Calculated properties

formula	case	functional	remark	result
amorphous In-Ga-Zn-O (In:Ga:Zn = 1:3:6)	In atom (neighbours O at 2.17, 2.17, 2.19, 2.21, 2.21 and 2.24 Å; nearest metal Zn at 2.97 Å), no defects, quench #1	r2SCAN ΔSCF	not checked against measurements; a learned potential made the glass	In 3d chemical shift in binding energy, referenced to the average of all In sites in the defect-free film -0.15 eV
amorphous InGaZnO4 of low density (5.53 g/cm³)	metal with a share of the trapped electrons at an O vacancy holding one H (charge -1; with two electrons trapped on metals)	HSE06 ΔSCF on r2SCAN geometries	not checked against measurements; a learned potential made the glass; without the cell's charged background, about 0.2 eV higher per unit of positive charge; some sites may ionize in a larger cell; some sites aren't minima in HSE06; some sites include a lasting rearrangement of the glass; most sites are probably less stable than at charge +1	mean shift in In 3d core-electron binding energy (ΔCEBE) across 26 sites where the atom is indium, measured from that element's average in the defect-free film -0.45 eV; In 3d BE shift vs. the defect-free film's In mean (lowest of 26 In sites) -1.35 eV; In 3d binding energy minus its mean over In atoms in the defect-free film, highest of 26 sites where the atom in question is In 0.07 eV; In 3d XPS binding-energy shift from the element's average in the defect-free film (mean over the 10 sites 3-fold coordinated by O) -0.41 eV; In 3d XPS binding-energy shift from the element's average in the defect-free film (mean over the 11 sites 4-fold coordinated by O) -0.50 eV; mean shift in Zn 2p core-electron binding energy (ΔCEBE) across 10 sites where the atom is zinc, measured from that element's average in the defect-free film 0.01 eV
amorphous In-Zn-O with In:Zn = 1:1	In atom (with a share of the trapped electrons; neighbours O at 2.18, 2.21, 2.27, 2.35 and 2.41 Å; nearest metal Zn at 2.71 Å; 2.0 Å from the defect) at an O vacancy (charge 0; the missing O was bonded to 2 In and 3 Zn; nearest metals Zn at 1.7 Å, In at 2.0 Å, Zn at 2.2 Å, Zn at 2.6 Å and In at 2.6 Å)	HSE06 ΔSCF on r2SCAN geometries	not checked against measurements; a learned potential made the glass	In 3d chemical shift in binding energy, referenced to the average of all In sites in the defect-free film -0.43 eV
amorphous In-Ga-Zn oxide (In:Ga:Zn = 10:1:1)	In atom (with a share of the trapped electrons; neighbours O at 2.15, 2.17, 2.24 and 2.28 Å; nearest metal In at 3.05 Å; 2.03 Å from the defect) at an O vacancy (charge 0; the missing O was bonded to 4 In; nearest metals In at 2.0 Å, In at 2.0 Å, In at 2.5 Å, In at 3.0 Å and Zn at 3.4 Å)	r2SCAN ΔSCF	not checked against measurements; a learned potential made the glass; it may ionize in a larger cell	In 3d chemical shift in binding energy, referenced to the average of all In sites in the defect-free film -0.52 eV
atomistic model 2 of the all-amorphous SiO2-on-InGaZnO4 stack	In atom (bonded to 5 O at 2.03 to 2.34 Å; 2.4 Å from the defect's centre; 1.4 Å into the amorphous InGaZnO4 from the interface) at an O vacancy (charge +2; 0.4 Å into the amorphous SiO2 from the interface) in a stack	r2SCAN ΔSCF on HSE06 geometries	atoms' shifts narrowly missed their lab check; one small model of the interface; includes a wider rearrangement of the stack; a final state kept from drawing electrons into an empty level	ΔBE(In 3d) vs. the interior mean of defect-free amorphous InGaZnO4 1.20 eV
amorphous In-Ga-Zn-O (In:Ga:Zn = 1:1:2)	In atom (neighbours O at 2.10, 2.13, 2.14, 2.20 and 2.31 Å; nearest metal Ga at 3.01 Å; 2.21 Å from the defect) at an O vacancy (charge +2; the missing O was bonded to 1 In and 2 Ga; nearest metals In at 2.2 Å, Ga at 3.0 Å, Ga at 3.0 Å, Zn at 3.1 Å and Ga at 3.4 Å)	LAK ΔSCF on r2SCAN geometries	not checked against measurements; a learned potential made the glass; without the cell's charged background, about 0.2 eV higher per unit of positive charge	In 3d chemical shift in binding energy, referenced to the average of all In sites in the defect-free film 0.39 eV
amorphous In-Ga oxide (In:Ga = 2:1)	In atom (neighbours O at 2.06, 2.10, 2.12 and 2.15 Å; H at 1.88 Å; nearest metal Ga at 3.18 Å; 1.88 Å from the defect) at interstitial H (charge -1; as H on metal; nearest metals In at 1.9 Å, In at 1.9 Å, In at 2.8 Å, In at 3.0 Å and In at 3.3 Å)	LAK ΔSCF on r2SCAN geometries	not checked against measurements; a learned potential made the glass; usually not the lowest form at this charge; includes a lasting rearrangement of the glass; without the cell's charged background, about 0.2 eV higher per unit of positive charge	In 3d chemical shift in binding energy, referenced to the average of all In sites in the defect-free film -0.20 eV
amorphous In-Ga-Zn-O (In:Ga:Zn = 2:2:1)	In atom (neighbours O at 2.16, 2.17, 2.23, 2.25 and 2.34 Å; H at 1.84 Å; nearest metal Ga at 3.19 Å; 1.84 Å from the defect) at interstitial H (charge -1; as H on metal; nearest metals In at 1.8 Å, In at 1.9 Å, Ga at 2.7 Å, Ga at 3.2 Å and In at 3.4 Å)	LAK ΔSCF on r2SCAN geometries	not checked against measurements; a learned potential made the glass; usually not the lowest form at this charge; without the cell's charged background, about 0.2 eV higher per unit of positive charge	In 3d chemical shift in binding energy, referenced to the average of all In sites in the defect-free film -0.36 eV